DFT results

| formula | symmetry | method | cell volume per atom [A^3/atom] |
|---|---|---|---|
| beryllium mercury zinc sulfide Be2HgZnS4 | P3m1 | DFT-r2SCAN | 18.3 |